Computed values

Crystal & System & Method & Remark & log10(rate on TiN(100) / rate on SiO$_{2}$) at 150 °C & log10(rate on TiN(100) / rate on SiO$_{2}$) at 250 °C & log10(rate on TiN(100) / rate on SiO$_{2}$) at 350 °C \\
\hline
bare TiN(100) versus amorphous SiO$_{2}$ with 4.1 OH per nm² & initial uptake of RuO4 after the inhibitor butylphosphonic acid (100 Pa; a layer with a one-molecule gap in each cell wherever it stays), p$_{precursor}$ = 10 Pa & transition-state theory on optB88-vdW//r2SCAN+rVV10 (no better than guessing on published processes) & r2SCAN+rVV10 missed its lab check on sticking probabilities; first steps on ideal surfaces, not a film's selectivity; one patch of a glass that a learned potential made; the slab has a lower form; this approach missed its lab check on selectivity; uptake on TiN(100) is rough & 7.7 & 6.9 & 6.8 \\